First-principles data

Hf2TiO6 (space group P4_2/mnm, No. 136) / r²SCANh / calculated smallest direct gap: 4.05 eV / calculated band gap with SOC: 4.01 eV / D_calc: 7.87 g/cm3 / E_compound − E_competing phases: 51 meV atom⁻¹
CdCN2 (space group R-3m, No. 166) / r²SCANh / calculated smallest direct gap: 3.52 eV / calculated band gap with SOC: 3.51 eV / D_calc: 4.81 g/cm3 / E_compound − E_competing phases: -11 meV atom⁻¹
SrCa4(PO4)3F (space group P6_3, No. 173) / HSE06 / calculated smallest direct gap: 7.51 eV
CdGe2O5 (space group P-1, No. 2) / HSE06 / calculated smallest direct gap: 3.71 eV / calculated band gap with SOC: 3.56 eV